When a neutral Zr vacancy (V$_{Zr}$) (site 2 of 2) in ordered Hf$_{0.25}$Zr$_{0.75}$O$_{2}$ (No. 121) (24 atoms per supercell) is calculated with LAK, the computed largest gap near E$_{F}$ is 4.353 eV and the computed electronic gap between occupied and empty levels is 0.000 eV.

We ran PBE+rVV10L on a sheet of 3R-ZrCl2 (R3m) (3 layers) and found that its CBM depth below vacuum is 3.13 eV.

We ran optB88-vdW on an As-for-Se substitution (As$_{Se}$) (next to 2 Ti and 1 Zr) in ordered Zr$_{0.5}$Ti$_{0.5}$SeTe (No. 6) (1/8 substitution) (remark: doubtful: it includes the strain energy of another functional's geometry) and found that its energy of substitution is 1.44 eV.

When the (100) face of MgCdZnO$_{3}$ (magnesium cadmium zinc oxide) (No. 44) (5.0 Å slab) is calculated with PBEsol, the mean nearest-neighbor separation is 1.953 Å, the separation of the film's two opposite outermost atomic planes is 3.479 Å and the shortest nearest-neighbor distance is 1.876 Å.

When the (010) face of LiGaS$_{2}$ (lithium thiogallate) (No. 33) (7.9 Å slab) is calculated with PBE0@PBE, the CBM depth below vacuum is 2.72 eV.

When a neutral Sb-on-Ga antisite defect (Sb$_{Ga}$) (site 1 of 3) in In$_{3}$Ga$_{3}$As$_{5}$Sb (No. 156) (48-site supercell, all Δμ = 0 relative to the elemental phases) is calculated with r2SCAN (remark: doubtful), the formation energy is 1.91 eV.

When the (11$\bar{2}$0) face of MnZnOTe (No. 156) (7.8 Å slab) is calculated with PBE, the E$_{vac}$ − E$_{VBM}$ is 4.79 eV.

When CaMg3O4 (Pm-3m) is calculated with rigid-ion Morse (force field), the mixing energy relative to CaO and MgO in the Fm$\bar{3}$m structure is 140.5 meV/atom.

When the (100) face of monoclinic gallium(III) oxide (6.0 Å slab) is calculated with LDA (remark: doubtful: it includes the strain energy of another functional's geometry), the γ$_{surf}$ is 0.85 J/m².

We ran r2SCAN+D3(BJ) on Al$_{3}$Ga$_{3}$As$_{2}$P$_{4}$ (No. 8) (remark: doubtful) and found that its electron effective mass is 0.35 mₑ.

When a Pb-for-Ga substitution (Pb$_{Ga}$) (site 3 of 3) in ordered Ga$_{0.75}$Al$_{0.25}$As$_{0.5}$P$_{0.5}$ (No. 1) (1/12 substitution) is calculated with r2SCAN, the M$_{tot}$ per cell is 1 Bohr magnetons and the maximum local spin moment is 0.114 Bohr magnetons.

When a nanosheet of ordered MoTe$_{1.5}$S$_{0.5}$ (No. 8) (1 ML) is calculated with HSE06@PBE (remark: doubtful), the E$_{vac}$ − E$_{VBM}$ is 4.87 eV.

When a neutral H interstitial defect (H$_{i}$) in ordered Ga$_{0.5}$Al$_{0.5}$N (No. 26) (32-site supercell, all Δμ = 0 relative to the elemental phases) is calculated with PBE+D3(BJ) (remark: doubtful: it includes the strain energy of another functional's geometry), the formation energy is 2.75 eV.

We ran PBE+rVV10L on a sheet of HfTaTe4 (P2/m) (1 layer) and found that its mean density of states in a window of roughly ±0.2 eV centred on E$_{F}$ is 0.527 states/eV per atom.

When the (11$\bar{2}$0) face of ordered Sn$_{0.5}$Ge$_{0.5}$Se$_{0.5}$Te$_{0.5}$ (No. 160) (19.1 Å slab) is calculated with r2SCAN+rVV10 (remark: doubtful: it includes the strain energy of another functional's geometry), the γ$_{surf}$ is 0.45 J/m².

When the (10-10) surface of AuAgSn2 (P-3m1) (14.9 Å film) is calculated with PBE, the mean density of states in a window of roughly ±0.2 eV centred on E$_{F}$ is 0.411 states/eV per atom.

We ran r2SCAN+rVV10 on a sheet of PdZrWS6 (Cm) (2 layers) (remark: doubtful) and found that its work function is 6.04 eV.

When a neutral In vacancy (V$_{In}$) (site 1 of 3) in ordered In$_{0.375}$Ga$_{0.5}$Al$_{0.125}$P (No. 6) (32-site supercell, all Δμ = 0 relative to the elemental phases) is calculated with PBE, the formation energy is 3.80 eV.

When the (110) face of L10 NiCu (No. 123) (10.6 Å slab) is calculated with r2SCAN (remark: doubtful), the mean density of states in a window of roughly ±0.2 eV centred on E$_{F}$ is 1.292 states/eV per atom.

When ordered Ba$_{0.5}$Ca$_{0.5}$TiO$_{3}$ (No. 123) is calculated with BLYP, the volume per atom is 12.7 Å^3/atom.

When the (100) face of WGeSi (No. 107) (8.1 Å slab) is calculated with PBE, the work function is 4.87 eV.

We ran optB88-vdW on ordered Ga$_{0.25}$Al$_{0.75}$Sb$_{0.5}$As$_{0.5}$ (No. 38) (remark: doubtful) and found that its electron effective mass is 0.07 mₑ.

When TiNbW2Al12 (I4/mmm) is calculated with PBEsol, the mean density of states in a window of roughly ±0.4 eV centred on E$_{F}$ is 0.322 states/eV per atom.

We ran PET-OMat-S (machine-learned potential) on an Al-for-Zn substitution (Al$_{Zn}$) (site 2 of 2) in Zn$_{3}$P$_{2}$S$_{8}$ (No. 118) (1/6 substitution) and found that its energy of substitution is -0.10 eV.